Computed values

r2SCAN ΔSCF on r2SCAN+rVV10 geometries run on bare Ru(0001), Cl atom (bonded to Si, and to Ru of the surface; one of 2 alike) of intact adsorbed Si2Cl6, coverage 0.99 per nm² (remark: its lab check passed, but had no case like this; at best metastable, as a reacted form is lower) finished: Cl 2p3/2 core-level binding energy relative to E_F (calibrated against one experimental peak) = 200.38 eV
r2SCAN ΔSCF on r2SCAN+rVV10 geometries run on hydroxylated monoclinic HfO2 (-111) facet with 2.3 terminal OH and 2.3 μ-OH groups per nm², Cl atom (in Cl4Mo; bonded to Mo) of the adsorbed product of the step O-H* + MoCl5 → O-MoCl4* + HCl, at a coverage of 0.76/nm² (remark: its lab check passed, but had no case like this; the product may have lower forms) finished: Cl 2p3/2 XPS binding energy referred to the vacuum level of the surface before adsorption and calibrated to a single measured peak = 203.30 eV
r2SCAN ΔSCF on r2SCAN+rVV10 geometries run on α-cristobalite SiO2(101) surface with 4.9 single silanol groups per nm², Cl atom (in Cl3HHfInO2; bonded to Hf; one of 2 alike) of the adsorbed product of the step In-O-H* + HfCl4 → In-O-HfCl3* + HCl (earlier: InMe3 binds at O-H and loses Me as CH4, then H2O replaces the grafted group's Me with OH, releasing CH4 (twice)), at a coverage of 0.61/nm² (remark: its lab check passed, but had no case like this; the product may have lower forms) finished: Cl 2p3/2 XPS binding energy referred to the vacuum level of the surface before adsorption and calibrated to a single measured peak = 204.33 eV
PBEsol ΔSCF on r2SCAN+rVV10 geometries run on bare (0001) surface of α-Al2O3, Cl atom (in Cl3Ge; bonded to Ge; one of 2 alike) of reacted GeCl4 (split into Cl3Ge (on Al and O) and Cl (on Al)), at a coverage of 0.73/nm² (remark: its lab check passed, but had no case like this; other products may be lower) finished: Cl 2p3/2 XPS binding energy referred to the vacuum level of the surface before adsorption and calibrated to a single measured peak = 205.03 eV